First-principles data

According to r²SCAN, Hf3WC4 [Cmmm] has a density of 13.49 g cm⁻³, a decomposition energy (negative if stable) of 63 meV/atom, an atomization energy per atom of 7.98 eV atom⁻¹ and a density of states at the Fermi energy of 0.30 per eV per atom.
According to r2SCAN+U, MoVZn2RbO8 [P2_1/c, #14] has a density of 3.44 g cm⁻³ and a decomposition energy (negative if stable) of 18 meV/atom.